Calculated properties

crystal & system & method & remark & result \\
\hline
Mg-doped, O-deficient anatase TiO$_2$ (1 Mg_Ti + 1 V_O in 16 f.u.) & lowest in energy of the configurations tested, no applied stress, space group Pm & r2SCAN+rVV10 & not checked against measurements & average Ti bond length 1.931 Å; CN_eff(Ti) 5.7; average Mg bond length 2.028 Å; CN_eff(Mg) 4.9 \\
TiO$_2$/SnO$_2$ superlattice (rutile phase, (100) stacking) & 2 and 1 cation planes in turn, stress-free, space group Pnn2 & r2SCAN+rVV10 & not checked against measurements; the rutile cell can't hold a distortion that may lower it & average Ti bond length 1.960 Å; smallest nearest-neighbor distance around Ti 1.904 Å; CN_eff(Ti) 5.9; maximum Ti displacement from the ideal position 0.09 Å; average Sn bond length 2.044 Å; smallest nearest-neighbor distance around Sn 2.030 Å \\
Ti-site co-substituted α-PbO$_2$-type TiO$_2$ (1 Ga + 1 P, 8-f.u. cell) & lowest-energy configuration found, zero stress, space group P1 & r2SCAN+rVV10 & not checked against measurements; the α-PbO2-type cell is partly reconstructed; the α-PbO2-type cell's phonons weren't tested & average Ti bond length 1.903 Å; CN_eff(Ti) 4.8; average P bond length 1.544 Å; CN_eff(P) 3.9; average Ga bond length 1.980 Å; CN_eff(Ga) 5.8 \\
(Be, W) co-doped anatase TiO$_2$ (1 Be_Ti + 1 W_Ti in 8 f.u.) & lowest-energy configuration found, zero stress, space group P1 & r2SCAN+rVV10 & not checked against measurements & average Ti bond length 1.940 Å; smallest nearest-neighbor distance around Ti 1.795 Å; CN_eff(Ti) 5.8; maximum Ti displacement from the ideal position 0.12 Å; average Be bond length 1.574 Å; smallest nearest-neighbor distance around Be 1.551 Å \\
(La, Ta) co-doped anatase TiO$_2$ (1 La_Ti + 1 Ta_Ti in 8 f.u.) & lowest-energy configuration found, zero stress, space group P1 & r2SCAN+rVV10 & not checked against measurements & average Ti bond length 1.938 Å; smallest nearest-neighbor distance around Ti 1.773 Å; CN_eff(Ti) 5.6; maximum Ti displacement from the ideal position 0.38 Å; average La bond length 2.351 Å; smallest nearest-neighbor distance around La 2.256 Å \\
rutile TiO2 with 3 Sn for Ti in 8 formula units & one quasi-random cell, stress-free, space group Imm2 & r2SCAN+rVV10 & not checked against measurements; functionals give different space groups & average Ti bond length 1.959 Å; smallest nearest-neighbor distance around Ti 1.896 Å; CN_eff(Ti) 5.8; maximum Ti displacement from the ideal position 0.14 Å; average Sn bond length 2.046 Å; smallest nearest-neighbor distance around Sn 2.024 Å \\
α-PbO$_2$-type (TiO$_2$)_16 cell with 2 × B_Ti and 1 × V_O & lowest-energy configuration found, zero stress, space group P1 & r2SCAN+rVV10 & not checked against measurements; the α-PbO2-type cell's phonons weren't tested & average Ti bond length 1.929 Å; CN_eff(Ti) 5.3; average B bond length 1.385 Å; CN_eff(B) 3 \\
TiO$_2$:Si (rutile, 1 Si_Ti in 8 f.u.) & coherently strained (110) film, biaxial ε$_∥$ = +2%, C2 symmetry & r2SCAN+rVV10 & not checked against measurements; for one orientation of the dopants & average Ti bond length 1.960 Å; smallest nearest-neighbor distance around Ti 1.852 Å; CN_eff(Ti) 5.8; maximum Ti displacement from the ideal position 0.12 Å; average Si bond length 1.775 Å; smallest nearest-neighbor distance around Si 1.726 Å \\
rutile TiO2 with 1 Al for Ti and 1 Ta for Ti in 8 formula units & lowest arrangement found, (101) film clamped to the lattice of SnO2, space group P1 & r2SCAN+rVV10 & not checked against measurements; for one orientation of the dopants & average Ti bond length 1.947 Å; smallest nearest-neighbor distance around Ti 1.779 Å; CN_eff(Ti) 5.2; maximum Ti displacement from the ideal position 0.24 Å; average Al bond length 1.938 Å; smallest nearest-neighbor distance around Al 1.873 Å \\
anatase-phase TiO$_2$ & film orientation: (001), biaxial strain: +0.5%, SG: I41/amd & r2SCAN+rVV10 & not checked against measurements & average Ti bond length 1.949 Å; smallest nearest-neighbor distance around Ti 1.936 Å; CN_eff(Ti) 6; maximum Ti displacement from the ideal position 0.00 Å; maximum O displacement from the ideal position 0.01 Å \\
α-PbO2-type TiO2 with 1 Be for Ti and 2 F for O in 8 formula units & lowest arrangement found, stress-free, space group P1 & r2SCAN+rVV10 & not checked against measurements; the α-PbO2-type cell is partly reconstructed; the α-PbO2-type cell's phonons weren't tested & average Ti bond length 1.931 Å; CN_eff(Ti) 5.5; average Be bond length 1.651 Å; CN_eff(Be) 3.8 \\
anatase TiO2 with 1 Y for Ti and 1 F for O in 16 formula units & lowest arrangement found, stress-free, space group Pm & r2SCAN+rVV10 & not checked against measurements & average Ti bond length 1.942 Å; smallest nearest-neighbor distance around Ti 1.845 Å; CN_eff(Ti) 5.8; maximum Ti displacement from the ideal position 0.19 Å; average Y bond length 2.194 Å; smallest nearest-neighbor distance around Y 2.113 Å \\
α-PbO$_2$-phase TiO$_2$ with 1 B on the Ti sublattice and 1 F on the O sublattice per 8-f.u. supercell & lowest-energy configuration found, zero stress, space group P1 & r2SCAN+rVV10 & not checked against measurements; the α-PbO2-type cell's phonons weren't tested & average Ti bond length 1.930 Å; CN_eff(Ti) 5.4; average B bond length 1.386 Å; CN_eff(B) 3 \\
Be-doped rutile TiO$_2$ with 1 Be replacing Ti and 1 O vacancy per 16 formula units & lowest-energy configuration found, zero stress, space group P1 & r2SCAN+rVV10 & not checked against measurements; the rutile cell is partly reconstructed; the rutile cell can't hold a distortion that may lower it & average Ti bond length 1.937 Å; smallest nearest-neighbor distance around Ti 1.754 Å; CN_eff(Ti) 5.6; maximum Ti displacement from the ideal position 0.34 Å; average Be bond length 1.640 Å; smallest nearest-neighbor distance around Be 1.592 Å \\
TiO$_2$ in the rutile structure & pseudomorphic (001) layer on SnO$_2$, I$\bar{4}$ symmetry & r2SCAN+rVV10 & not checked against measurements & average Ti bond length 1.950 Å; smallest nearest-neighbor distance around Ti 1.862 Å; CN_eff(Ti) 5.4; maximum Ti displacement from the ideal position 0.17 Å; maximum O displacement from the ideal position 0.03 Å \\
F-doped, Ti-deficient anatase TiO$_2$ (4 F_O + 1 V_Ti in 16 f.u.) & lowest-energy configuration found, zero stress, space group C2 & r2SCAN+rVV10 & not checked against measurements & average Ti bond length 1.937 Å; CN_eff(Ti) 5.9 \\